Task: estimate the GGA-PBE result for rock-salt TiC [Fm-3m] (at 5 GPa).
Answer: average DOS within approximately ±0.2 eV of the Fermi level 0.146 states/eV per atom

Q: What does GGA-PBE give for Ta2AsP [Imm2] (+1.5% uniaxial strain along [100]) (remark: doubtful)?
A: The average DOS within approximately ±0.2 eV of the Fermi level is 0.137 states/eV per atom.

Task: estimate the GGA-PBE result for D022 TiAl3 [I4/mmm] (-2.4% uniaxial strain along [110]).
Answer: average DOS within approximately ±0.2 eV of the Fermi level 0.415 states/eV per atom, average Fermi velocity 4.803 10⁵ m/s, strain energy per atom 8.053 meV per atom and uniaxial stress (+ tensile, − compressive) -6.798 GPa

Q: What does LDA (VWN) give for CsTiICl2 [P4/mmm] (-2.25% uniaxial strain along [100])?
A: The average DOS within approximately ±0.2 eV of the Fermi level is 0.815 states/eV per atom, the spin polarization near E_F is 98.78 % and the maximum atom-resolved spin moment is 1.521 μ_B.

Q: What does revPBE give for cubic Laves phase HfZn2 (+1.5% shear strain between [001] and [110])?
A: The average DOS within approximately ±0.2 eV of the Fermi level is 1.111 states/eV per atom.

Q: What does r²SCAN give for CrNbN2 [R-3m]?
A: The average DOS within approximately ±0.2 eV of the Fermi level is 0.479 states/eV per atom, the average Fermi velocity is 4.509 10⁵ m/s, the spin polarization near E_F is 31.96 % and the maximum atom-resolved spin moment is 2.139 μ_B.

Task: estimate the GGA-PBEsol result for a 2D form of ReSeTe.
Answer: average DOS within approximately ±0.2 eV of the Fermi level 0.788 states/eV per atom

Q: What does GGA-PBE give for HfMoSe5 [I4mm]?
A: The average DOS within approximately ±0.2 eV of the Fermi level is 0.645 states/eV per atom.

Task: estimate the GGA-PBE result for ScAuGe [P63mc] (at 15 GPa) (remark: doubtful).
Answer: average DOS within approximately ±0.2 eV of the Fermi level 0.200 states/eV per atom

Experiment gives unstrained CrTe (NiAs type, P63/mmc) an ordered moment of 2.45 μB (for Cr).
Task: estimate the GGA-PBEsol result for NiAs-type chromium monotelluride (+1% uniaxial strain along [11-20]).
Answer: average DOS within approximately ±0.2 eV of the Fermi level 0.722 states/eV per atom, average Fermi velocity 3.756 10⁵ m/s, spin polarization near E_F 43.74 %, maximum atom-resolved spin moment 3.189 μ_B, strain energy per atom 0.542 meV per atom and uniaxial stress (+ tensile, − compressive) 0.781 GPa

Task: estimate the r²SCAN result for Hf5C4N [R-3m] (+3.6% biaxial strain in the (0001) plane).
Answer: average DOS within approximately ±0.2 eV of the Fermi level 0.133 states/eV per atom, strain energy per atom 53.25 meV per atom and average in-plane normal stress (+ tensile, − compressive) 18.56 GPa

Task: estimate the r²SCAN result for Pt2Pd2GeSi3 [Pm] (+1% biaxial strain in the (001) plane).
Answer: average DOS within approximately ±0.2 eV of the Fermi level 0.256 states/eV per atom